Q: What does ωB97X-D3(BJ) give for the reaction MoOCl4(g) + Si2Cl6(g) → MoO(SiCl3)Cl3(g) + SiCl4(g)?
A: The newly formed Mo–Si bond distance in product 1 is 2.57 angstrom, the Mo–Si Mayer bond order in the first product (new bond) is 0.84, the Mo Hirshfeld charge (first product) is 0.70 e, the d(Si–Cl) of the new bond in the second product is 2.02 angstrom, the MBO of the newly formed Si–Cl bond in product 2 is 1.25 and the q(Si) (Hirshfeld, second product) is 0.34 e.

Task: estimate the ωB97X-D3(BJ) result for the gas-phase reaction MoO2Br2 + SiH(OSiH3)3 → MoO2(Si(OSiH3)3)Br + HBr (second reactant: a molecular model of a hydride; surface modeled: silica) (remark: a species has a lower, rearranged form).
Answer: newly formed Mo–Si bond distance in product 1 2.54 angstrom, Mo–Si Mayer bond order in the first product (new bond) 0.84 and Mo Hirshfeld charge (first product) 0.73 e

Q: What does ωB97X-D3(BJ) give for the gas-phase silylation Mo(CH2CHCH2)Cp(CO)2 + Si2H6 → Mo(SiH3)Cp(CO)2 + SiH3CH2CHCH2?
A: The newly formed Mo–Si bond distance in product 1 is 2.31 angstrom, the Mo–Si Mayer bond order in the first product (new bond) is 1.09, the Mo Hirshfeld charge (first product) is 0.25 e, the d(Si–C) of the new bond in the second product is 1.88 angstrom, the MBO of the newly formed Si–C bond in product 2 is 1.03 and the q(Si) (Hirshfeld, second product) is 0.31 e.

Q: What does ωB97X-D3(BJ) give for the reaction MoOCl4(g) + Si2H6(g) → MoO(SiH3)Cl3(g) + SiH3Cl(g)?
A: The newly formed Mo–Si bond distance in product 1 is 2.56 angstrom, the Mo–Si Mayer bond order in the first product (new bond) is 0.85, the Mo Hirshfeld charge (first product) is 0.70 e, the d(Si–Cl) of the new bond in the second product is 2.05 angstrom, the MBO of the newly formed Si–Cl bond in product 2 is 1.13 and the q(Si) (Hirshfeld, second product) is 0.34 e.

Task: estimate the ωB97X-D3(BJ) result for the reaction MoCl5(g) + SiHCl3(g) → Mo(SiCl3)Cl4(g) + HCl(g).
Answer: newly formed Mo–Si bond distance in product 1 2.50 angstrom, Mo–Si Mayer bond order in the first product (new bond) 0.90, Mo Hirshfeld charge (first product) 0.51 e, d(H–Cl) of the new bond in the second product 1.28 angstrom and MBO of the newly formed H–Cl bond in product 2 0.99

Q: What does ωB97X-D3(BJ) give for the reaction MoOCl3(g) + Si2H6(g) → MoO(SiH3)Cl2(g) + SiH3Cl(g)?
A: The newly formed Mo–Si bond distance in product 1 is 2.50 angstrom, the Mo–Si Mayer bond order in the first product (new bond) is 0.99, the Mo Hirshfeld charge (first product) is 0.64 e, the d(Si–Cl) of the new bond in the second product is 2.05 angstrom, the MBO of the newly formed Si–Cl bond in product 2 is 1.13 and the q(Si) (Hirshfeld, second product) is 0.34 e.

Q: What does ωB97X-D3(BJ) give for the gas-phase silylation MoI4 + SiH4 → Mo(SiH3)I3 + HI?
A: The newly formed Mo–Si bond distance in product 1 is 2.46 angstrom, the Mo–Si Mayer bond order in the first product (new bond) is 1.02, the Mo Hirshfeld charge (first product) is 0.30 e, the d(H–I) of the new bond in the second product is 1.61 angstrom and the MBO of the newly formed H–I bond in product 2 is 0.99.

Task: estimate the ωB97X-D3(BJ) result for the gas-phase silylation MoHCp(CO)3 + SiH4 → Mo(SiH3)Cp(CO)3 + H2.
Answer: newly formed Mo–Si bond distance in product 1 2.54 angstrom, Mo–Si Mayer bond order in the first product (new bond) 0.81, Mo Hirshfeld charge (first product) 0.29 e, H–H bond distance (new bond, second product) 0.76 angstrom and second-product Mayer bond order for the new H-H bond 1.00

Task: estimate the ωB97X-D3(BJ) result for the gas-phase silylation MoOCl3 + SiHCl3 → MoO(SiCl3)Cl2 + HCl.
Answer: newly formed Mo–Si bond distance in product 1 2.47 angstrom, Mo–Si Mayer bond order in the first product (new bond) 0.96, Mo Hirshfeld charge (first product) 0.63 e, d(H–Cl) of the new bond in the second product 1.28 angstrom and MBO of the newly formed H–Cl bond in product 2 0.99

Q: What does ωB97X-D3(BJ) give for the gas-phase reaction MoOCl4 + SiH(OSiH3)3 → MoO(Si(OSiH3)3)Cl3 + HCl (second reactant: a molecular model of a hydride; surface modeled: silica) (remark: a species has a lower, rearranged form)?
A: The newly formed Mo–Si bond distance in product 1 is 2.59 angstrom, the Mo–Si Mayer bond order in the first product (new bond) is 0.77 and the Mo Hirshfeld charge (first product) is 0.69 e.

Task: estimate the ωB97X-D3(BJ) result for the reaction MoCl5(g) + SiH4(g) → Mo(SiH3)Cl4(g) + HCl(g).
Answer: newly formed Mo–Si bond distance in product 1 2.55 angstrom, Mo–Si Mayer bond order in the first product (new bond) 0.88, Mo Hirshfeld charge (first product) 0.54 e, d(H–Cl) of the new bond in the second product 1.28 angstrom and MBO of the newly formed H–Cl bond in product 2 0.99

Q: What does ωB97X-D3(BJ) give for the reaction MoO2F2(g) + SiH4(g) → MoO2(SiH3)F(g) + HF(g) (remark: a species has a lower, rearranged form)?
A: The newly formed Mo–Si bond distance in product 1 is 2.55 angstrom, the Mo–Si Mayer bond order in the first product (new bond) is 0.94 and the Mo Hirshfeld charge (first product) is 0.88 e.